| crystal | symmetry | system | method | remark | result |
|---|---|---|---|---|---|
| an O vacancy with added Cl near the interface of amorphous Al2O3 on amorphous InGaZnO4 | - | 0.2 Å into the amorphous InGaZnO4 from interface 1 | HISS | one site in one model; not checked against measurements | binding energy (positive if bound) relative to a free Cl atom (charge +1 before and after) 3.65 eV; binding energy (positive if bound) relative to a free Cl atom (Fermi level at the CBM of amorphous InGaZnO4) 2.80 eV |
| lanthanum–yttrium co-doped tetragonal HfO2 (P42/nmc), on 6.25% and 6.25% of cation sites respectively, with 3.12% of O sites vacant as compensation | - | zero stress, one Hf28La2Y2O62 special quasirandom structure (SQS) | DFT (LDA) | the same calculation in r2SCAN+rVV10 missed its lab check; the tetragonal cell is distorted, and is tetragonal only on average | energy relative to the polar Pca21 phase -16.1 meV per formula unit |
| hydrogenated amorphous silicon nitride (SiN:H) with 20% H (modelled as Si44N62H26) | - | reaction Si-H + H2 → Si-H + H2 of one molecule with one Si-H bond, at one 1.48 Å bond picked for a low transition state, with the attacked Si bonded to 1 H and 3 N, and the leaving H to 1 Si | r2SCAN+rVV10 | the glass is a bond-switching model; other bonds change too | zero-point correction to the transition-state energy (relative to the free gas and the empty glass) 0.13 eV |
| amorphous InGaZnO4 | - | O atom (bonded to 1 In and 3 Zn at 1.97 to 2.13 Å), defect-free, quenched sample 5 | DFT-r2SCAN | such values missed their lab check; a learned potential made the glass | quadrupole coupling C_Q of ¹⁷O 0.94 MHz; field-gradient asymmetry η 0.65 |
| ordered Hf0.5Zr0.5O2 | No. 65 | phosphorus atom occupying an oxygen lattice site, Wyckoff site 4g with 1 Hf and 2 Zr neighbors at an average distance of 2.10 Å | DD-RSH-CAM | a further charge may be stable; this method missed its lab check | highest stable charge 5 e; lowest stable charge -1 e |
| isolated neutral Sn–Sb diatomic system | - | head-on approach along the lowest potential curve found, at the stated c.m. energy | scalar-relativistic MP2 | not checked against measurements | distance of closest approach (at 1 eV) 2.029 Å; distance of closest approach (at 3 eV) 1.935 Å; distance of closest approach (at 10 eV) 1.752 Å; distance of closest approach (at 30 eV) 1.520 Å; distance of closest approach (at 100 eV) 1.241 Å; distance of closest approach (at 300 eV) 0.997 Å |
| pristine anatase TiO2(001) | - | etch step CF4(g) → CF3 (on 1 O and 1 Ti) + F (on 1 Ti) (CF4 breaking its C-F bond), lateral cell area of 1.28 nm² | r2SCAN+rVV10 | not checked against measurements; a higher saddle may lie on the way; the saddle covers only a later part of the step | activation barrier (from the adsorbed state) 1.66 eV; transition-state energy (relative to the separated reactants) 1.38 eV; overall barrier (largest rise from any state to a later one) 1.66 eV |
| gaseous Pt(NH2NH)(MeCp)(CH3)2 | - | - | ωB97X-D3(BJ) | - | dipole moment 2.51 D |
| amorphous SiO2 with 4.1 Si-CH3 per nm² | - | Ga atom (in a molecule with no bond to the surface; bonded to 3 C) of intact adsorbed GaEt3, coverage 0.69 per nm² | r2SCAN ΔSCF on r2SCAN+rVV10 geometries | its lab check passed, but had no case like this; one small patch, and a learned potential made the glass; its calibration, in a metal, may not carry over | core-level Ga 2p3/2 binding energy (from the vacuum level of the adsorbate-free surface, calibrated to one measured line) 1121.25 eV |
| Al-doped rutile TiO2 with 1 Al replacing Ti and 1 interstitial H per 8 formula units | - | lowest-energy configuration found, (101) film epitaxially strained to SnO2, space group P1, ideal rutile axes, single domain at 0 K and constant strain | DFT (LDA) | the same calculation in r2SCAN+rVV10 missed its lab check; for one orientation of the dopants; the cell is polar, so this may be a frozen ferroelectric's response; r2SCAN+rVV10 missed a lab check of how strain shifts anatase's soft mode; undoped rutile TiO2 comes out much too soft | polarization induced by 1 MV/cm (normal to the film, in the softer sense) 6.40 μC/cm²; energy density stored at 1 MV/cm (normal to the film, in the softer sense) 3.22 J/cm³ |
| interstitial Al atom in amorphous hydrogenated silicon nitride, a-SiN:H, containing 20 at.% H | - | q = +1, midgap Fermi level, mean over the most stable site in each supercell | HSE06 on r2SCAN geometries | not checked against measurements; the glass is a bond-switching model; the guest binds to a flaw of the glass in some cells | solution energy (against a free Al atom) -4.18 eV |
| Si(100)-(2×1), with one H on each dimer atom | - | etch step (*Si)2(*SiH)SiH + HCl(g) → (*Si)2SiHCl + *SiH2 (HCl breaking the Si-Si dimer bond; doped with As; As in place of a subsurface Si, two bonds from the site), 1.18 nm² cell | r2SCAN+rVV10 | not checked against measurements; a state is metallic, and so sensitive to the k-mesh | adsorption energy before reaction (negative if bound) -0.15 eV |
| amorphous In-Ga-Zn oxide (In:Ga:Zn = 4:1:1) | - | O atom (neighbours Ga at 1.86 Å (which has 4 O), Ga at 1.90 Å (4 O), In at 2.19 Å (5 O); 2.61 Å from the defect) at interstitial H (charge -1; as H on metal; nearest metals Zn at 1.7 Å, Ga at 1.7 Å, Zn at 2.3 Å, Zn at 2.7 Å and Ga at 3.1 Å) | r2SCAN ΔSCF | not checked against measurements; a learned potential made the glass; usually not the lowest form at this charge; without the cell's charged background, about 0.2 eV higher per unit of positive charge | core-level O 1s binding-energy shift (relative to its element's mean in the defect-free film) 0.32 eV |
| clean Si(001)-2×1, with one Ge atom in the nearest like top site that isn't bonded to the site | - | reaction PH3(g) → PH2* + H* (dissociative adsorption) at the two atoms of one dimer (bare Si and bare Si), 2.36 nm² cell | transition-state theory on RPBE//r2SCAN+rVV10 | r2SCAN+rVV10 missed its lab check on barriers | log10 of the rate of crossing the barrier in s⁻¹ (from the gas at 1 Torr, per free site, 600 °C) 2.1; log10 of the rate of crossing the barrier in s⁻¹ (from the gas at 1 Torr, per free site, 800 °C) 2.2; log10 of the rate of crossing the barrier in s⁻¹ (from the gas at 1 Torr, per free site, 1000 °C) 2.3 |
| isolated neutral Ge–Hf diatomic system | - | lowest electronic state found, classical scattering, repulsive part of the potential, vs. center-of-mass energy | scalar-relativistic PBE0 | not checked against measurements | momentum-transfer cross section (at 100 eV) 4.56 Å²; momentum-transfer cross section (at 300 eV) 2.91 Å²; momentum-transfer cross section (at 1000 eV) 1.65 Å²; momentum-transfer cross section (at 3000 eV) 0.927 Å² |
| Mo(CO)(NO)* → Mo(NO)* + CO* on Mo(321) | - | - | RPBE//rev-vdW-DF2 | this method puts whole depositions too far uphill; a ligand is bound by another atom than usual | reaction energy (each species adsorbed separately) 0.53 eV |